| compound | symmetry | system | functional | result |
|---|---|---|---|---|
| SbNS2F6 | C2/m | - | r²SCAN+rVV10 | volume 16 Å³/atom |
| Hg3C2H2 | I213 | - | r²SCAN | electronic permittivity by r2SCAN 2.33 |
| VNICl3 | P-1 | - | r²SCAN+rVV10 | magnetic moment 0.0 μB/atom |
| Co2MnGe2 | P-3m1 | - | r²SCAN | volume 13 Å³/atom |
| RhTe | P63/mmc | - | r²SCAN+D4 | density 9.69 g/cm³; states at Fermi level 0.57 per eV per atom |
| CuK2Sb | Cmcm | start: r²SCAN | GW (G0W0@r²SCAN) | theoretical band gap 1.9 eV |
| KRbGe2Cl6 | R3 | - | r²SCAN+rVV10 | density 2.75 g/cm³; energy above competing phases 32 meV/atom; cohesive energy 3.30 eV/atom |
| Ni3Cm4O9 | C2/m | - | r²SCAN | volume 13 Å³/atom |
| Ag5Cl7 | P1 | - | HSE06 | theoretical band gap 0.6 eV |
| VTiF8 | P4/mmm | - | r²SCAN+U | largest atomic moment 0.76 μB; magnetisation 0.00 T; lead of parallel spins over the best other order -27.7 meV per magnetic atom |
| MnRbI3 | Imma | - | a study of an altermagnet's splitting in HSE06 (with r²SCAN's k-mesh correction) | mean altermagnetic splitting in HSE06 0.023 eV |
| MgO2 | Imm2 | no spin | r²SCAN+rVV10 | volume 10 Å³/atom |
| VLiSi2O6 pyroxene | - | - | PBE | magnetic moment 0.0 μB/atom |
| Co4HfCeB4 | P4/mmm | - | r²SCAN | magnetic moment 0.1 μB/atom |
| W4FeNiB4 | P4/mnc | - | r²SCAN | largest atomic moment 2.24 μB; magnetisation 0.00 T; size of the spin polarisation at Fermi level 0.0 %; lead of parallel spins over the best other order -45 meV per magnetic atom |
| HfSiTe | P4/nmm | - | r²SCAN | formation energy -0.8 eV/atom |